{"compound": "Mg-Ta-Rh compound MgTaRh2", "space_group": "No. 225", "method": "LDA", "E_f [eV atom⁻¹]": -0.6}
{"compound": "W-Pt-Cu compound WPt2Cu", "space_group": "No. 123", "method": "LAK", "V/N [A^3/atom]": 15}
{"compound": "Ge4Sn2SeTe5", "space_group": "No. 156", "method": "HSE06", "calculated min. direct gap [eV]": 0.914}
{"compound": "Rb2KInBr4 (rubidium potassium indium bromide)", "space_group": "No. 10", "method": "HSE06", "a-axis lattice constant [angstrom]": 8.356, "cell parameter along the b axis [angstrom]": 4.834, "unit-cell edge length c [angstrom]": 8.376, "density ρ [g/cc]": 3.354, "average nearest-neighbour interatomic distance [angstrom]": 3.388, "lattice angle β of the conventional cell [°]": 109.4}
{"compound": "Nb2Co2GaSb (niobium cobalt gallium antimonide)", "space_group": "No. 122", "method": "PET-OMat-S (machine-learned potential)", "G_Hill [GPa]": 78.17, "Young's modulus E in the Hill approximation [GPa]": 202.2, "single-crystal elastic constant C11 [GPa]": 291.6, "single-crystal elastic constant C12 [GPa]": 101.5, "single-crystal elastic constant C13 [GPa]": 99.06, "single-crystal elastic constant C33 [GPa]": 284.8}
{"compound": "LuIn2Ga2N5", "space_group": "Imm2", "method": "HSE06", "m_e* [m₀]": 0.16}
{"compound": "Zr2ZnC (zirconium zinc carbide)", "space_group": "No. 194", "method": "SevenNet-0 (machine-learned potential)", "G_Hill [GPa]": 40.32, "Young's modulus E in the Hill approximation [GPa]": 108.0, "single-crystal elastic constant C11 [GPa]": 172.8, "single-crystal elastic constant C12 [GPa]": 77.22, "single-crystal elastic constant C13 [GPa]": 90.48, "single-crystal elastic constant C33 [GPa]": 144.9}
{"compound": "BeCN2", "space_group": "I-42d", "system": "at 12 GPa", "method": "PBEsol", "V/N [A^3/atom]": 8}
{"compound": "TiVMo2O6 (titanium vanadium molybdenum oxide)", "space_group": "No. 146", "system": "+3.6% biaxial strain in the (0001) plane", "method": "LDA", "remark": "doubtful", "mean density of states in a window of roughly ±0.2 eV centred on E_F [states/eV per atom]": 0.767, "degree of spin polarisation around E_F [%]": -5.12, "highest spin moment of any atom [μB]": 1.071}
{"compound": "Gd3ScO (gadolinium scandium oxide)", "space_group": "No. 221", "system": "-1.2% biaxial strain in the (001) plane", "method": "MACE-MPA-0 (machine-learned potential)", "remark": "not the ground state", "lowest ω_opt(Γ) (< 0 if imaginary) [cm⁻¹]": 84.44}
{"compound": "TiSn2S3Se3", "space_group": "No. 156", "method": "rSCAN", "m_e* [m₀]": 0.78}
{"compound": "Mn-V-Fe compound MnVFe10", "space_group": "No. 12", "method": "PBEsol", "remark": "doubtful", "E_f [eV atom⁻¹]": 0.0}